Sc4GaN5 (R-3m) by PET-MAD-S 1.6 (machine-learned potential) → shear modulus (Hill average) 137.3 GPa, Young's modulus (Hill average) 338.8 GPa, elastic constant C11 427.5 GPa, elastic constant C12 123.1 GPa, elastic constant C13 94.62 GPa, elastic constant C33 431.6 GPa
In6N5P (Cm) by PET-OMat-S (machine-learned potential) → shear modulus (Hill average) 43.66 GPa, Young's modulus (Hill average) 114.8 GPa, Poisson's ratio (Hill average) 0.315, Vickers hardness (empirical estimate) 6.592 GPa, longitudinal speed of sound in a polycrystal 5.091 km/s, transverse speed of sound in a polycrystal 2.648 km/s